First-principles data

Within DFT-PBEsol, N substituting for S (site 1 of 3) in In6Se3S5 (R3m) (1 in 10) is found to have a density of states within about 0.4 eV of the Fermi level of 0.187 states/eV per atom.